DFT results

Zn2OS (I-42d), holes by r2SCAN+SOC -> maximum PF/τ at room temperature with a Seebeck coefficient of at least 100 μV/K in magnitude 9.2 ×10¹⁰ W/(m K² s)
Ag₂CdSnSe₃S (Cm), holes by HSE06+SOC -> maximum PF/τ at room temperature with a Seebeck coefficient of at least 100 μV/K in magnitude 6.9 ×10¹⁰ W/(m K² s)
ZrSnO4 (I-4m2), electrons by r2SCAN+SOC -> peak thermoelectric power factor per relaxation time at room temperature 2.9 ×10¹⁰ W/(m K² s), peak thermoelectric power factor per relaxation time at 600 K 7.9 ×10¹⁰ W/(m K² s), peak thermoelectric power factor per relaxation time at 900 K 14 ×10¹⁰ W/(m K² s)
SrTiO3 (P21/m), holes by r2SCAN+SOC -> peak thermoelectric power factor per relaxation time at room temperature 17 ×10¹⁰ W/(m K² s), peak thermoelectric power factor per relaxation time at 600 K 28 ×10¹⁰ W/(m K² s), peak thermoelectric power factor per relaxation time at 900 K 29 ×10¹⁰ W/(m K² s)
monoclinic GaTe (C2/m), holes by HSE06+SOC -> peak thermoelectric power factor per relaxation time at room temperature 6.3 ×10¹⁰ W/(m K² s), peak thermoelectric power factor per relaxation time at 600 K 13 ×10¹⁰ W/(m K² s), peak thermoelectric power factor per relaxation time at 900 K 20 ×10¹⁰ W/(m K² s)
Ba₂BiTaO₆ (C2/m), electrons by HSE06+SOC -> peak thermoelectric power factor per relaxation time at room temperature 10 ×10¹⁰ W/(m K² s), peak thermoelectric power factor per relaxation time at 600 K 32 ×10¹⁰ W/(m K² s), peak thermoelectric power factor per relaxation time at 900 K 52 ×10¹⁰ W/(m K² s)
monoclinic As2Se3 (P21/c), holes by r2SCAN+SOC -> peak thermoelectric power factor per relaxation time at room temperature 10 ×10¹⁰ W/(m K² s), peak thermoelectric power factor per relaxation time at 600 K 20 ×10¹⁰ W/(m K² s), peak thermoelectric power factor per relaxation time at 900 K 27 ×10¹⁰ W/(m K² s)
In₂Te₂S (C2/m), holes by HSE06+SOC -> peak thermoelectric power factor per relaxation time at room temperature 4.4 ×10¹⁰ W/(m K² s), peak thermoelectric power factor per relaxation time at 600 K 9.5 ×10¹⁰ W/(m K² s), peak thermoelectric power factor per relaxation time at 900 K 15 ×10¹⁰ W/(m K² s)
Ca₄Bi₆O₁₃ (Amm2), electrons by r2SCAN+SOC -> peak thermoelectric power factor per relaxation time at room temperature 13 ×10¹⁰ W/(m K² s), peak thermoelectric power factor per relaxation time at 600 K 26 ×10¹⁰ W/(m K² s), peak thermoelectric power factor per relaxation time at 900 K 36 ×10¹⁰ W/(m K² s)
KSb2 (C2/m), electrons by r2SCAN+SOC (remark: The undoped crystal's own electrons and holes change the coefficient by 10 μV/K or more up to 10¹⁸ per cm³ at 600 K and up to 10¹⁹ at 900 K, and the second set's often at heavier doping and lower temperature too. Those values hang on the gap, and on giving electrons and holes the same relaxation time. r2SCAN usually makes a gap too narrow. HSE06 gives these bands a gap of 0.64 eV) -> peak thermoelectric power factor per relaxation time at room temperature 8.5 ×10¹⁰ W/(m K² s), peak thermoelectric power factor per relaxation time at 600 K 25 ×10¹⁰ W/(m K² s), peak thermoelectric power factor per relaxation time at 900 K 42 ×10¹⁰ W/(m K² s)
AgBiSnS₃ (P2₁/m), electrons by HSE06+SOC -> maximum PF/τ at room temperature with a Seebeck coefficient of at least 100 μV/K in magnitude 11 ×10¹⁰ W/(m K² s)
HgVO₃ (P1̄), electrons by HSE06+SOC -> peak thermoelectric power factor per relaxation time at room temperature 9.7 ×10¹⁰ W/(m K² s), peak thermoelectric power factor per relaxation time at 600 K 21 ×10¹⁰ W/(m K² s), peak thermoelectric power factor per relaxation time at 900 K 28 ×10¹⁰ W/(m K² s)
Sc₂OSe₂ (C2/m), holes by HSE06+SOC -> maximum PF/τ at room temperature with a Seebeck coefficient of at least 100 μV/K in magnitude 3.8 ×10¹⁰ W/(m K² s), maximum PF/τ at 600 K with a Seebeck coefficient of at least 100 μV/K in magnitude 20 ×10¹⁰ W/(m K² s)
ordered CuIn₀.₅Al₀.₅Te₂ (I4̄2m), holes by HSE06+SOC -> peak thermoelectric power factor per relaxation time at room temperature 5.3 ×10¹⁰ W/(m K² s), peak thermoelectric power factor per relaxation time at 600 K 17 ×10¹⁰ W/(m K² s), peak thermoelectric power factor per relaxation time at 900 K 35 ×10¹⁰ W/(m K² s)
monoclinic SiAs (C2/m), electrons by r2SCAN+SOC (remark: The undoped crystal's own electrons and holes change the coefficient by 10 μV/K or more up to 10¹⁸ per cm³ at 900 K, and the second set's often at heavier doping and lower temperature too. Those values hang on the gap, and on giving electrons and holes the same relaxation time. r2SCAN usually makes a gap too narrow. HSE06 gives these bands a gap of 1.51 eV) -> maximum PF/τ at room temperature with a Seebeck coefficient of at least 100 μV/K in magnitude 19 ×10¹⁰ W/(m K² s)
Zn2TeSe (Cm), holes by r2SCAN+SOC -> maximum PF/τ at room temperature with a Seebeck coefficient of at least 100 μV/K in magnitude 4.6 ×10¹⁰ W/(m K² s)
ZnPdTeO₆ (P3̄1c), electrons by r2SCAN+SOC -> peak thermoelectric power factor per relaxation time at room temperature 24 ×10¹⁰ W/(m K² s), peak thermoelectric power factor per relaxation time at 600 K 37 ×10¹⁰ W/(m K² s), peak thermoelectric power factor per relaxation time at 900 K 41 ×10¹⁰ W/(m K² s)
AgMg₂AlS₄ (I4̄2m), electrons by HSE06+SOC -> maximum PF/τ at 900 K with a Seebeck coefficient of at least 100 μV/K in magnitude 11 ×10¹⁰ W/(m K² s)
In3AlF6 (Fmmm), holes by HSE06+SOC -> peak thermoelectric power factor per relaxation time at room temperature 12 ×10¹⁰ W/(m K² s), peak thermoelectric power factor per relaxation time at 600 K 24 ×10¹⁰ W/(m K² s), peak thermoelectric power factor per relaxation time at 900 K 37 ×10¹⁰ W/(m K² s)
YTa₃N₆ (P2₁/m), holes by HSE06+SOC -> maximum PF/τ at room temperature with a Seebeck coefficient of at least 100 μV/K in magnitude 6.4 ×10¹⁰ W/(m K² s)
MgSiO₃ (magnesium metasilicate) (Pbcn), holes by HSE06+SOC -> peak thermoelectric power factor per relaxation time at room temperature 8.1 ×10¹⁰ W/(m K² s), peak thermoelectric power factor per relaxation time at 600 K 11 ×10¹⁰ W/(m K² s), peak thermoelectric power factor per relaxation time at 900 K 11 ×10¹⁰ W/(m K² s)
NaSrP (P6̄2m), electrons by HSE06+SOC -> peak thermoelectric power factor per relaxation time at room temperature 3.8 ×10¹⁰ W/(m K² s), peak thermoelectric power factor per relaxation time at 600 K 13 ×10¹⁰ W/(m K² s), peak thermoelectric power factor per relaxation time at 900 K 25 ×10¹⁰ W/(m K² s)
hexagonal BaTiS3 (P63/mmc), electrons by r2SCAN+SOC (remark: The undoped crystal's own electrons and holes change the coefficient by 10 μV/K or more up to 10²⁰ per cm³ at 300 K, up to 10²⁰ at 600 K and up to 10²⁰ at 900 K, and the second set's often at heavier doping and lower temperature too. Those values hang on the overlap, and on giving electrons and holes the same relaxation time. r2SCAN can close a real gap. HSE06 gives these bands a gap of 0.17 eV) -> maximum PF/τ at 600 K with a Seebeck coefficient of at least 100 μV/K in magnitude 19 ×10¹⁰ W/(m K² s)
KH₂PO₄ (potassium dihydrogen phosphate) (P1̄), electrons by HSE06+SOC -> peak thermoelectric power factor per relaxation time at room temperature 3.0 ×10¹⁰ W/(m K² s), peak thermoelectric power factor per relaxation time at 600 K 8.4 ×10¹⁰ W/(m K² s), peak thermoelectric power factor per relaxation time at 900 K 15 ×10¹⁰ W/(m K² s)
YP₃O₉ (yttrium metaphosphate) (Cc), holes by HSE06+SOC (remark: The holes are so heavy that they may hop rather than move in bands, which the calculation assumes) -> peak thermoelectric power factor per relaxation time at room temperature 7.4 ×10¹⁰ W/(m K² s), peak thermoelectric power factor per relaxation time at 600 K 7.5 ×10¹⁰ W/(m K² s), peak thermoelectric power factor per relaxation time at 900 K 6.8 ×10¹⁰ W/(m K² s)
AgAlGeS₄ (I4̄), electrons by HSE06+SOC -> peak thermoelectric power factor per relaxation time at room temperature 18 ×10¹⁰ W/(m K² s), peak thermoelectric power factor per relaxation time at 600 K 36 ×10¹⁰ W/(m K² s), peak thermoelectric power factor per relaxation time at 900 K 42 ×10¹⁰ W/(m K² s)
ZnBeS2 (P-4m2), electrons by r2SCAN+SOC -> peak thermoelectric power factor per relaxation time at room temperature 8.4 ×10¹⁰ W/(m K² s), peak thermoelectric power factor per relaxation time at 600 K 27 ×10¹⁰ W/(m K² s), peak thermoelectric power factor per relaxation time at 900 K 54 ×10¹⁰ W/(m K² s)
MgGeP₂ (magnesium germanium phosphide) (I4̄2d), electrons by HSE06+SOC -> maximum PF/τ at 600 K with a Seebeck coefficient of at least 100 μV/K in magnitude 32 ×10¹⁰ W/(m K² s)
ThGa₂ (I4₁/amd), electrons by r2SCAN+SOC (remark: The undoped crystal's own electrons and holes change the coefficient by 10 μV/K or more up to 10²⁰ per cm³ at 300 K, up to 10²¹ at 600 K and up to 10²¹ at 900 K, and the second set's often at heavier doping and lower temperature too. Those values, of which some even have their sign reversed, hang on the overlap, and on giving electrons and holes the same relaxation time. r2SCAN can close a real gap. HSE06 gives these bands no gap) -> peak thermoelectric power factor per relaxation time at room temperature 65 ×10¹⁰ W/(m K² s), peak thermoelectric power factor per relaxation time at 600 K 94 ×10¹⁰ W/(m K² s), peak thermoelectric power factor per relaxation time at 900 K 70 ×10¹⁰ W/(m K² s)
BaAg2S2 (P-3m1), holes by HSE06+SOC -> maximum PF/τ at room temperature with a Seebeck coefficient of at least 100 μV/K in magnitude 18 ×10¹⁰ W/(m K² s)
alpha-thorium tetrachloride, electrons by r2SCAN+SOC (remark: The electrons are so heavy that they may hop rather than move in bands, which the calculation assumes) -> peak thermoelectric power factor per relaxation time at room temperature 2.6 ×10¹⁰ W/(m K² s), peak thermoelectric power factor per relaxation time at 600 K 3.1 ×10¹⁰ W/(m K² s), peak thermoelectric power factor per relaxation time at 900 K 3.2 ×10¹⁰ W/(m K² s)
WGe₂ (tungsten digermanide) (I4/mmm), holes by r2SCAN+SOC (remark: The undoped crystal's own electrons and holes change the coefficient by 10 μV/K or more up to 10²¹ per cm³ at 300 K, up to 10²¹ at 600 K and up to 10²¹ at 900 K, and the second set's often at heavier doping and lower temperature too. Those values, of which some even have their sign reversed, hang on the overlap, and on giving electrons and holes the same relaxation time. HSE06 gives these bands no gap) -> peak thermoelectric power factor per relaxation time at room temperature 1.7 ×10¹⁰ W/(m K² s), peak thermoelectric power factor per relaxation time at 600 K 1.2 ×10¹⁰ W/(m K² s), peak thermoelectric power factor per relaxation time at 900 K 0.14 ×10¹⁰ W/(m K² s)